Computed values

O trapped at a vacancy of N in AlTi<sub>2</sub>N [P6<sub>3</sub>/mmc] was studied in r²SCAN (remark: not checked against measurements), where its log₁₀ c<sub>v</sub> for 50% O trapping at 100 °C (c<sub>v</sub> in vacancies per host atom) equals -33.8, its log₁₀ c<sub>v</sub> for 50% O trapping at 400 °C (c<sub>v</sub> in vacancies per host atom) equals -19.0 and its log₁₀ c<sub>v</sub> for 50% O trapping at 800 °C (c<sub>v</sub> in vacancies per host atom) equals -12.1.